transition-state theory on optB88-vdW//r2SCAN+rVV10 gives the reaction O-H* + Ru(EtCp)2 → O-Ru(EtCp)* + EtCpH (Ru(EtCp)2 = bis(ethylcyclopentadienyl)ruthenium) at a full inhibitor layer of 1,3-diisopropylimidazol-2-ylidene (bound by IiPr + H* → C9H17N2*; 0.7 per nm²) on methylated a-SiO2 representing SiOCH, with surface densities of 2.8 nm⁻² for Si-CH3 and 1.4 nm⁻² for OH (1.45 nm² surface unit cell, gas-phase pressure of 10 Pa) (remark: not checked against measurements; one patch of a glass that a learned potential made; the slab may have a lower form; with estimated vibrations) a Arrhenius activation energy of the reaction from the adsorbed state (250 °C) of 2.61 eV, a log10 of the rate constant of the reaction from the adsorbed state in s⁻¹ (250 °C) of -12.0, a log10 of the reverse rate constant in s⁻¹ (250 °C) of 7.9, a Arrhenius activation energy of desorption of the gaseous product (250 °C) of 1.34 eV, a log10 of the rate constant of desorption of the gaseous product in s⁻¹ (250 °C) of 6.3 and a log10 of the reaction probability per collision (250 °C) of -22.6.